First-principles data

PBEsol predicts that tetragonal Ga2GeS (I-42d, no. 122) has a mean electron effective mass of 0.05 electron masses. r²SCAN predicts that tetragonal Pd2PrSi2 (I4/mmm, no. 139) (remark: not the ground state; doubtful: the cell isn't fully relaxed) has a net magnetic moment of 0.46 μB per atom. LDA predicts that triclinic Al4SrBaO8 (P1, no. 1) has a mean electron effective mass of 0.42 electron masses. r²SCAN+D3(BJ) predicts that a neutral native Se interstitial in trigonal PtSSe (P3m1, no. 156) (supercell of 36 atoms) has a density of states within about 0.4 eV of the Fermi level of 0.169 states/eV per atom. mTASK predicts that a Ba dopant on a K site (site 2 of 2) in rhombohedral InK2CsCl6 (R3, no. 146) (sublattice concentration 1/6) has a net spin moment of the cell of 1 μB and a largest spin moment on one atom of 0.447 μB. BEEF-vdW gives the (001) surface of CdZnGe2O6 (C2/c) (5.3 Å film) an electron affinity of 6.16 eV. vdW-DF2 gives a Be dopant on a Ge site in alpha-germanium(II) telluride (sublattice concentration 1/16) (remark: doubtful: it includes the strain energy of another functional's geometry) a substitution energy of -0.14 eV. HSE06 predicts that orthorhombic Al2GaP3(110) (Cmc21, no. 36) (slab thickness = 7.6 Å) has a mean distance to the nearest neighbour of 2.312 Å, a distance between the film's outermost nuclei of 7.091 Å and a shortest distance between two atoms of 2.263 Å. r²SCAN+rVV10 predicts that cubic CuPdYLa (F-43m, no. 216) has a density of states within about 0.4 eV of the Fermi level of 0.688 states/eV per atom. PBEsol predicts that the (010) surface of FeGeOS (P212121) (7.2 Å film) has a work function of 4.81 eV. PBEsol+DMFT gives a Bi dopant on a Ru site in pyrite-type ruthenia (25% Bi-doped) a largest lasting moment of a d shell in the paramagnet of 0.765 μB and a largest instantaneous moment of a d shell of 1.784 μB. PET-OMat-S (machine-learned potential) predicts that Sb substituting for Bi in LiBi (P4/mmm) (1 in 16) has a substitution energy of -0.09 eV. LDA gives tetragonal AlAu(001) (P4/nmm, no. 129) (slab thickness = 10.5 Å) (remark: doubtful: it includes the strain energy of another functional's geometry) a surface energy of 1.09 J/m². r²SCAN predicts that monoclinic ZnCsBr3 (C2/m, no. 12) has a mean electron effective mass of 0.38 electron masses. HISS gives orthorhombic RhTi7(100) (Immm, no. 71) (slab thickness = 7.7 Å) a computed band gap of 0.00 eV. PBEsol gives a thin (100)-oriented layer of Ru2YbSi2 (thickness of about 8 Å, with substitution of the outermost Ru by Fe) a mean distance to the nearest neighbour of 2.429 Å, a height between the outermost atoms of 6.214 Å and a distance from a replaced site to the nearest atom of the rest of the film of 2.280 Å. r²SCAN predicts that a Sb dopant on a Cd site (site 2 of 2) in hexagonal HgCd2S3 (P63mc, no. 186) (sublattice concentration 1/12) has a computed gap between filled and empty levels of 0.000 eV. PBEsol gives the (110) surface of Hf5ZrCo4 (P4/mmm) (4.4 Å film) a net magnetic moment of 0.00 μB per atom. HISS predicts that orthorhombic TiHfSi2O8(001) (Immm, no. 71) (slab thickness = 9.6 Å) (remark: doubtful: it includes the strain energy of another functional's geometry) has a surface energy of 1.46 J/m². r²SCAN gives a Ga dopant on a Co site in rhombohedral PdCoGe4 (R-3m, no. 166) (sublattice concentration 1/4) a lattice constant a of 4.047 Å, a lattice constant c of 21.54 Å, a mean distance from the doped site to its 8 nearest neighbours of 2.632 Å and a change in volume per atom of 4.132 %. HSE06 gives a neutral O monovacancy (next to 1 Fe and 3 Ti) in triclinic ferrous dititanate (P-1, no. 2) (pure-element reservoirs, 32-atom supercell) a formation energy of 5.16 eV. HSE06 predicts that a neutral H interstitial in cubic Bi2Rh3S2 (I213, no. 199) (pure-element reservoirs, 28-atom supercell) (remark: doubtful: it includes the strain energy of another functional's geometry) has a formation energy of 0.03 eV. vdW-DF2 predicts that monoclinic WO3 (P21/c) (remark: doubtful: it includes the strain energy of another functional's geometry) has a formation energy of -2.47 eV per atom. In experiments on it, the formation enthalpy is -200 kcal/mol. r²SCAN predicts that monoclinic Zn8K4SrRb11Ge8 (Cm, no. 8) (remark: doubtful) has a largest spin moment on one atom of 0.016 μB. optB88-vdW gives a Mo dopant on a Ti site in tetragonal titanium disulphide (I41/amd, no. 141) (sublattice concentration 1/8) (remark: doubtful: it includes the strain energy of another functional's geometry) a substitution energy of 2.52 eV. PBEsol gives perovskite RuYO3(100) (slab thickness = 8.7 Å) (remark: doubtful) a surface energy of 1.60 J/m². r²SCAN predicts that monoclinic CoSc2SiGe (C2/m, no. 12) has a volume of 16.3 Å³ per atom. SCAN+rVV10 gives the (001) surface of CaBiO2Cl (P21/m) (14.9 Å film) an electron affinity of 0.94 eV. SevenNet-0 (machine-learned potential) predicts that a neutral Sn-on-Ir antisite (site 2 of 3) in Sc2Ir3Sn2 (R3m) (28-atom cell, from the pure elements) has a formation energy of 1.96 eV. r²SCAN+rVV10+SOC predicts that a nanosheet of monoclinic Bi2SbGaTe6 (Pm, no. 6) (1 ML) (remark: doubtful) has an ionization potential of 5.13 eV. HSE06 gives monoclinic Sc5SbSe5(100) (C2/m, no. 12) (slab thickness = 11.5 Å) a work function of 3.81 eV. MACE-MPA-0 (machine-learned potential) gives monoclinic Al2Ge2O7 (C2/c, no. 15) a formation energy of -2.43 eV per atom.